{"formula": "Bi2O6Se", "sg": "Ccce, No. 68", "case": "(110) surface plane, 10.7 Å slab", "xc": "HSE06", "surface energy [J/m2]": 0.10}
{"formula": "CuInSTe", "sg": "Cc, No. 9", "xc": "r²SCAN", "electron effective mass [m_e]": 0.07}
{"formula": "mercury selenide (HgSe)", "sg": "Pmmn, No. 59", "case": "(001) surface plane, 6.4 Å slab", "measured": "bulk HgSe (F-43m): band gap = 0.0 eV (zero-gap material)", "xc": "HSE06", "computed smallest direct gap [eV]": 1.158}
{"formula": "B2 AlGd", "case": "(110) surface plane, 5.1 Å slab", "xc": "HSE06", "work function [eV]": 3.01}
{"formula": "Hg4PoTe3", "sg": "Pm-3m, No. 221", "xc": "PBEsol", "density of states within about 0.4 eV of the Fermi level [states/eV per atom]": 0.518, "energy of mixing from HgPo and HgTe in the Fm-3m structure [meV/atom]": 5.172}
{"formula": "Al6GaInSb8", "sg": "Cm, No. 8", "xc": "PBEsol", "volume [Å³/atom]": 29.9}
{"formula": "CSi7Sn8", "sg": "Cm, No. 8", "case": "neutral H_{i} center, 48 atoms/cell", "xc": "r²SCAN", "computed gap between filled and empty levels [eV]": 0.000}
{"formula": "NbO5Ta", "sg": "C2, No. 5", "case": "N_{O} center (site 1 of 6), 1 out of 30", "xc": "r²SCAN", "net spin moment of the cell [μB]": 1, "largest spin moment on one atom [μB]": 0.696}
{"formula": "ordered Ba0.25Ca0.75Se", "sg": "P4/mmm, No. 123", "xc": "HSEsol", "computed smallest direct gap [eV]": 2.765}
{"formula": "Br4InK3", "sg": "I4/mmm, No. 139", "case": "(100) surface plane, 9.8 Å slab", "xc": "r²SCAN", "electron affinity [eV]": 1.80}
{"formula": "Hg2S3Zn", "sg": "Cmc21, No. 36", "case": "(100) surface plane, 18.1 Å slab", "xc": "HISS", "ionization potential [eV]": 6.63}
{"formula": "Cu5Ta", "sg": "P4/mmm, No. 123", "case": "(101) surface plane, 7.8 Å slab", "xc": "r2SCAN+SOC", "density of states within about 0.2 eV of the Fermi level [states/eV per atom]": 0.429}
{"formula": "Ir2Si2Sr", "case": "film, in (100) orientation,, ~8 Å thick, indexed on the ordered crystal's axes, outermost Ir replaced by Ru", "xc": "HSE06", "density of states within about 0.2 eV of the Fermi level [states/eV per atom]": 0.356}
{"formula": "MgRhScZn", "sg": "F-43m, No. 216", "xc": "HSE06", "remark": "doubtful: it includes the strain energy of another functional's geometry", "formation energy [eV/atom]": -0.59}
{"formula": "Te4V", "sg": "P4/nbm, No. 125", "case": "two-dimensional crystal, 1 monolayer", "xc": "HSE06+D3(BJ)", "magnetic moment [μB/atom]": 0.26}
{"formula": "PtSbTe", "sg": "P213, No. 198", "case": "Sn_{Pt} center, 1 out of 8", "xc": "r²SCAN", "lattice constant a [Å]": 6.693, "mean distance from the doped site to its 6 nearest neighbours [Å]": 2.978, "change in volume per atom [%]": 4.089}
{"formula": "Mg2PdAu8", "sg": "C2/m", "case": "(001) surface, 18.6 Å film", "xc": "r2SCAN+rVV10", "computed band gap [eV]": 0.00}
{"formula": "Cd3Mg2S3Te2", "sg": "R3m, No. 160", "case": "(11-20) surface plane, 4.3 Å slab", "xc": "r²SCAN", "electron affinity [eV]": 3.30}
{"formula": "full-Heusler Co2FeGa", "case": "Au_{Fe} center, 1 out of 8", "xc": "PBEsol", "substitution energy [eV]": 1.46}
{"formula": "CuGeNi6", "sg": "P-6m2, No. 187", "case": "neutral V_{Ni} center (site 1 of 2), 24 atoms/cell", "xc": "PBEsol", "density of states within about 0.4 eV of the Fermi level [states/eV per atom]": 1.304, "spin polarisation near the Fermi level [%]": -25.31, "net spin moment of the cell [μB]": 4.262, "largest spin moment on one atom [μB]": 0.316}
{"formula": "Ir3Nb", "sg": "P63/mmc, No. 194", "case": "(10-10) surface plane, 9.6 Å slab", "xc": "rev-vdW-DF2", "density of states within about 0.2 eV of the Fermi level [states/eV per atom]": 0.879}
{"formula": "Au5Sn", "sg": "R32, No. 155", "case": "Pd_{Sn} center, 1 out of 4", "xc": "LDA", "remark": "doubtful", "density of states within about 0.4 eV of the Fermi level [states/eV per atom]": 0.364}
{"formula": "IrRhGe4", "sg": "Fddd", "case": "Al substituting for Ge, 1 in 16", "xc": "PBEsol", "lattice constant a [Å]": 8.265, "lattice constant b [Å]": 8.340, "lattice constant c [Å]": 11.79, "mean distance from the doped site to its 4 nearest neighbours [Å]": 2.571, "change in volume per atom [%]": -0.344}
{"formula": "Pb3SeTe2", "sg": "Pmmn, No. 59", "xc": "v2-sregTM", "computed band gap [eV]": 0.77}
{"formula": "GaMnRh2", "sg": "Fm-3m, No. 225", "case": "(110) surface plane, 4.2 Å slab", "xc": "r2SCAN+rVV10", "spin polarisation near the Fermi level [%]": 32.56, "largest spin moment on one atom [μB]": 4.159}
{"formula": "YFe4As2", "sg": "P42/mnm", "case": "P substituting for As, 1 in 8", "xc": "r²SCAN", "density of states within about 0.4 eV of the Fermi level [states/eV per atom]": 0.467, "spin polarisation near the Fermi level [%]": -52.52, "net spin moment of the cell [μB]": 41.97, "largest spin moment on one atom [μB]": 2.819}
{"formula": "Hf2In3Zr", "sg": "Cmmm, No. 65", "case": "(010) surface plane, 19.7 Å slab", "xc": "r²SCAN", "remark": "doubtful", "density of states within about 0.2 eV of the Fermi level [states/eV per atom]": 0.613}
{"formula": "Pd8SSi2", "sg": "C2/m, No. 12", "xc": "MACE-MPA-0 (machine-learned potential)", "remark": "doubtful: it relaxed to a cell whose proportions differ from the given one's by over 8%", "lowest optical phonon at the zone centre (negative if imaginary) [cm⁻¹]": 50.20}
{"formula": "Au4BiPd3", "sg": "I4/mmm, No. 139", "xc": "HSE06", "density of states within about 0.4 eV of the Fermi level [states/eV per atom]": 0.336}
{"formula": "Pt3RhSi4Sr2", "sg": "P-4m2, No. 115", "case": "neutral Pt_{i} center, 30-atom simulation cell, with respect to the elemental phases", "xc": "r2SCAN+SOC", "remark": "doubtful: it includes the strain energy of another functional's geometry", "formation energy [eV]": 1.72}
{"formula": "InMg2NaSe4", "sg": "I-42m, No. 121", "xc": "PET-MAD-S 1.6 (machine-learned potential)", "formation energy [eV/atom]": -1.22}
{"formula": "HfNb3CN2", "sg": "C2", "case": "V substituting for Nb (site 3 of 3), 1 in 15", "xc": "PBEsol", "density of states within about 0.4 eV of the Fermi level [states/eV per atom]": 0.415}